First-principles data

pyrite iron(II) disulfide (No. 205) / MACE-MPA-0 (a learned potential that was trained on PBE), at its own relaxed structure and not DFT's / formation energy: -0.47 eV per atom; vs expt.: formation enthalpy = -177.9 kJ/mol, or -0.6146 eV/atom (298 K)